Calculations on a germanium dopant on an indium site in BaIn<sub>2</sub>Sb (P4mm, no. 99) (1 in 16) with r²SCAN yield a ΔE<sub>sub</sub> of 0.90 eV.